Computed values

When NiAuF₆ (space group R-3) is calculated with PBE+U, the total magnetic moment per atom is 0.1 Bohr magnetons per atom.